DFT results

trigonal yttrium oxyfluoride, Ti interstitial defect (Tiᵢ), using elemental reference phases for the atomic chemical potentials by HSE06 (remark: a lower state may be missing; a hybrid suits this metal reservoir poorly; not checked against measurements) => defect formation enthalpy with the Fermi energy at midgap 0.70 eV, preferred defect charge q with the electron chemical potential at mid-gap 2 e, formation energy in the +4 charge state with the Fermi level at the valence band maximum -10.41 eV, formation energy in the +3 charge state with the Fermi level at the valence band maximum -8.24 eV, formation energy in the +2 charge state with the Fermi level at the valence band maximum -5.93 eV, formation energy in the +1 charge state with the Fermi level at the valence band maximum -0.80 eV
GaAs (gallium arsenide), substitutional Rh impurity at the Ga site (Rh_Ga), using elemental reference phases for the atomic chemical potentials by r²SCAN with HSE06 band edges (remark: not checked against measurements) => defect formation enthalpy with the Fermi energy at midgap 1.91 eV, preferred defect charge q with the electron chemical potential at mid-gap 0.00 e
ferroelectric LiTaO3 (R3c), Ru on Li's site, with the pure elements as reservoirs by r²SCAN with HSE06 band edges (remark: not checked against measurements) => defect formation enthalpy with the Fermi energy at midgap 3.39 eV, preferred defect charge q with the electron chemical potential at mid-gap 2 e
InP (indium phosphide), substitutional Hf impurity at the In site (Hf_In), using elemental reference phases for the atomic chemical potentials by r²SCAN+rVV10 with HSE06 band edges (remark: not checked against measurements) => defect formation enthalpy with the Fermi energy at midgap -0.60 eV, preferred defect charge q with the electron chemical potential at mid-gap 1 e
ZnTe (zinc telluride), Ta interstitial defect (Taᵢ), using elemental reference phases for the atomic chemical potentials by HSE06 (remark: a lower state may be missing; a hybrid suits this metal reservoir poorly; not checked against measurements) => defect formation enthalpy with the Fermi energy at midgap 4.04 eV, preferred defect charge q with the electron chemical potential at mid-gap 2 e, formation energy in the +2 charge state with the Fermi level at the valence band maximum 1.71 eV, formation energy in the +1 charge state with the Fermi level at the valence band maximum 3.07 eV, formation energy in the 0 charge state with the Fermi level at the valence band maximum 4.96 eV
InAl₇N₈ (Cm, No. 8), Ni interstitial defect (Niᵢ), ordered compound, μ_i set to the pure elements by HSE06 (remark: a lower state may be missing; a hybrid suits this metal reservoir poorly; not checked against measurements) => defect formation enthalpy with the Fermi energy at midgap 3.45 eV, preferred defect charge q with the electron chemical potential at mid-gap 1 e, formation energy in the +2 charge state with the Fermi level at the valence band maximum -0.66 eV, formation energy in the +1 charge state with the Fermi level at the valence band maximum 1.18 eV, formation energy in the 0 charge state with the Fermi level at the valence band maximum 4.17 eV
anatase titanium dioxide, substitutional Sc impurity at the Ti site (Sc_Ti), using elemental reference phases for the atomic chemical potentials by rev-vdW-DF2 with HSE06 band edges (remark: not checked against measurements) => defect formation enthalpy with the Fermi energy at midgap 0.51 eV, preferred defect charge q with the electron chemical potential at mid-gap -1 e
ZnO (zinc oxide), substitutional Cu impurity at the Zn site (Cu_Zn), using elemental reference phases for the atomic chemical potentials by rev-vdW-DF2 with HSE06 band edges (remark: not checked against measurements) => defect formation enthalpy with the Fermi energy at midgap 2.62 eV, preferred defect charge q with the electron chemical potential at mid-gap 0.00 e
Ge (germanium), Ag interstitial defect (Agᵢ), using elemental reference phases for the atomic chemical potentials by HSE06 (remark: an unsure finite-size correction; a lower state may be missing; not checked against measurements) => defect formation enthalpy with the Fermi energy at midgap 2.31 eV, preferred defect charge q with the electron chemical potential at mid-gap 1 e, formation energy in the +1 charge state with the Fermi level at the valence band maximum 1.94 eV
beta-silicon nitride, substitutional Hf impurity at the Si site (Hf_Si), using elemental reference phases for the atomic chemical potentials by rev-vdW-DF2 with HSE06 band edges (remark: not checked against measurements) => defect formation enthalpy with the Fermi energy at midgap 0.79 eV, preferred defect charge q with the electron chemical potential at mid-gap 0.00 e
trigonal tellurium (P3₁21, No. 152), H interstitial defect (Hᵢ), using elemental reference phases for the atomic chemical potentials by rev-vdW-DF2 with HSE06 band edges (remark: an unsure finite-size correction; not checked against measurements) => defect formation enthalpy with the Fermi energy at midgap 0.85 eV, preferred defect charge q with the electron chemical potential at mid-gap 1 e
Si (silicon), W interstitial defect (Wᵢ), using elemental reference phases for the atomic chemical potentials by r²SCAN with HSE06 band edges (remark: a lower state may be missing; not checked against measurements) => defect formation enthalpy with the Fermi energy at midgap 3.31 eV, preferred defect charge q with the electron chemical potential at mid-gap 0.00 e
zinc-blende cadmium sulfide, F interstitial defect (Fᵢ), using elemental reference phases for the atomic chemical potentials by r²SCAN with HSE06 band edges (remark: a lower state may be missing; not checked against measurements) => defect formation enthalpy with the Fermi energy at midgap -2.03 eV, preferred defect charge q with the electron chemical potential at mid-gap -1 e
alpha-Ga2O3 (R-3c), Al on Ga's site, with the pure elements as reservoirs by r²SCAN with HSE06 band edges (remark: not checked against measurements) => defect formation enthalpy with the Fermi energy at midgap -2.98 eV, preferred defect charge q with the electron chemical potential at mid-gap 0.00 e
ZnInGaO₄ (indium gallium zinc oxide) (R3m, No. 160), substitutional Re impurity at the In site (Re_In), using elemental reference phases for the atomic chemical potentials by rev-vdW-DF2 with HSE06 band edges (remark: not checked against measurements) => defect formation enthalpy with the Fermi energy at midgap 0.49 eV, preferred defect charge q with the electron chemical potential at mid-gap 2 e
2H-WSe2 (P63/mmc), Ge on Se's site, with the pure elements as reservoirs by rev-vdW-DF2 with HSE06 band edges (remark: not checked against measurements) => defect formation enthalpy with the Fermi energy at midgap 2.70 eV, preferred defect charge q with the electron chemical potential at mid-gap -1 e
2H-molybdenum diselenide (P6₃/mmc, No. 194), substitutional Sn impurity at the Mo site (Sn_Mo), using elemental reference phases for the atomic chemical potentials by rev-vdW-DF2 with HSE06 band edges (remark: not checked against measurements) => defect formation enthalpy with the Fermi energy at midgap 4.02 eV, preferred defect charge q with the electron chemical potential at mid-gap -1 e
As2Se3 (C2/m), interstitial H, with the pure elements as reservoirs by HSE06 (remark: a lower state may be missing; not checked against measurements) => defect formation enthalpy with the Fermi energy at midgap 0.41 eV, preferred defect charge q with the electron chemical potential at mid-gap 1 e, formation energy in the +1 charge state with the Fermi level at the valence band maximum -0.10 eV, formation energy in the -1 charge state with the Fermi level at the valence band maximum 1.37 eV
cubic strontium titanate (Pm-3m, No. 221), substitutional Fe impurity at the Ti site (Fe_Ti), using elemental reference phases for the atomic chemical potentials by HSE06 (remark: a hybrid suits this metal reservoir poorly; not checked against measurements) => defect formation enthalpy with the Fermi energy at midgap 5.51 eV, preferred defect charge q with the electron chemical potential at mid-gap -1 e, formation energy in the +2 charge state with the Fermi level at the valence band maximum 5.21 eV, formation energy in the +1 charge state with the Fermi level at the valence band maximum 5.55 eV, formation energy in the -1 charge state with the Fermi level at the valence band maximum 7.18 eV, formation energy in the -2 charge state with the Fermi level at the valence band maximum 9.99 eV
2H-molybdenum disulfide, substitutional Pt impurity at the Mo site (Pt_Mo), using elemental reference phases for the atomic chemical potentials by rev-vdW-DF2 with HSE06 band edges (remark: not checked against measurements) => defect formation enthalpy with the Fermi energy at midgap 4.85 eV, preferred defect charge q with the electron chemical potential at mid-gap -1 e
wurtzite GaN (P63mc), interstitial Cu, with the pure elements as reservoirs by HSE06 (remark: a lower state may be missing; not checked against measurements) => defect formation enthalpy with the Fermi energy at midgap 3.91 eV, preferred defect charge q with the electron chemical potential at mid-gap 1 e, formation energy in the +1 charge state with the Fermi level at the valence band maximum 2.30 eV
GaAl7N8 (Cm), Zr on Ga's site, an ordered alloy, with the pure elements as reservoirs by r²SCAN with HSE06 band edges (remark: not checked against measurements) => defect formation enthalpy with the Fermi energy at midgap -1.12 eV, preferred defect charge q with the electron chemical potential at mid-gap 1 e
alpha-germanium telluride (R3m, No. 160), substitutional In impurity at the Ge site (In_Ge), using elemental reference phases for the atomic chemical potentials by rev-vdW-DF2 with HSE06 band edges (remark: not checked against measurements) => defect formation enthalpy with the Fermi energy at midgap -0.17 eV, preferred defect charge q with the electron chemical potential at mid-gap -1 e
sinoite (disilicon dinitride oxide), substitutional As impurity at the Si site (As_Si), using elemental reference phases for the atomic chemical potentials by rev-vdW-DF2 with HSE06 band edges (remark: not checked against measurements) => defect formation enthalpy with the Fermi energy at midgap 6.01 eV, preferred defect charge q with the electron chemical potential at mid-gap 1 e